First-principles data

Crystal & Symmetry & Case & Functional & Remark & Result \\
\hline
a-InZnO (In:Zn = 1:2) & - & O atom (bonded to 3 In and 1 Zn; 3.05 Å from the defect) at an O vacancy holding two H (charge 0; as two H on metals; the missing O was bonded to 2 In and 2 Zn; nearest metals In at 2.1 Å, Zn at 2.2 Å, Zn at 2.4 Å, In at 2.8 Å and Zn at 3.0 Å) & DFT (r2SCAN) & such values missed their lab check; a learned potential made the glass; includes a lasting rearrangement of the glass & electric quadrupole coupling constant C_Q of the O-17 nucleus -2.80 MHz; quadrupole asymmetry parameter η 0.41 \\
hydroxylated (-111) facet of m-HfO$_{2}$ bearing 2.3 terminal and 2.3 bridging OH groups plus 2.3 adsorbed H$_{2}$O per nm² & - & O atom (in C5HF6O2; bonded to C; accepting 2 H bonds from O) of reacted hexafluoroacetylacetone (enol) (split into C5HF6O2 (on Hf) and H (on O)), coverage = 0.76/nm2 & r2SCAN on r2SCAN+rVV10 geometries & other products may be lower & Bader atomic charge q(O) in the electronic ground state -1.18 e; QTAIM charge of O in the presence of the core hole, including the hole's charge -0.72 e; increase in the adsorbate's Bader electron population with the core hole (an overestimate of the charge transfer) 0.15 \\
alpha-quartz GeO$_{2}$ & P3$_{1}$21, no. 152 & germanium–oxygen divacancy, charge +1, spin 1/2, about C1 symmetry, nucleus: Ge with 4 O at 1.70 to 1.92 Å, part of the defect, 4.25 Å from the atom with the most spin & DD-PBE0 on HSE06 geometries & the isotropic part lacks core polarization & a$_{iso}$(⁷³Ge) 0.03 MHz; uniaxial part (A∥ − A$_{iso}$)/2 of the Ge-73 hyperfine tensor -0.03 MHz \\
reaction SiH3Cl* → SiH3* + Cl* on Si-terminated IrSi(011) (axes b < a < c) precovered with 2.5 CH2CHCH2 per nm² & - & slab cell with a surface area of 1.57 nm² & r2SCAN+rVV10//rev-vdW-DF2 & the same calculation in rev-vdW-DF2 missed its lab check on clean surfaces' barriers; the saddle has no imaginary mode on a rigid slab; the layer rearranges into a higher form than its reference, and a lower one may exist; the saddle is mainly another motion than the bond's breaking; further bonds break past the saddle & E$_{TS}$ − E$_{IS}$, with the adsorbed reactant as initial state 0.68 eV; E$_{a}$,rev (from separately adsorbed products) 2.30 eV; transition-state level on the energy profile, with the gas-phase reactant as zero 0.36 eV \\